Calculated properties

crystal & space group & system & theory & result \\
\hline
wolframite-type ScTaO4 & P2/c & Hf substituting for Ta, 1 in 4 & SCAN & total magnetization of the cell 1 μB; maximum atom-resolved spin moment 0.138 μB \\
VNi2Zn & P4/mmm & (110) surface, 5.4 Å film & mBEEF & average DOS within approximately ±0.2 eV of the Fermi level 0.788 states/eV per atom \\
Ba3Cu3Si2 & R-3m & neutral H in an interstitial position (H_{i}), 32-atom supercell, referenced to the pure elements & PET-OMat-S (machine-learned potential) & ΔEf -0.16 eV \\
half-Heusler ZrPdGe & F-43m & (110) surface, 8.6 Å film & DFT-HSE06 & calculated lowest direct band-gap energy E_dir 0.450 eV \\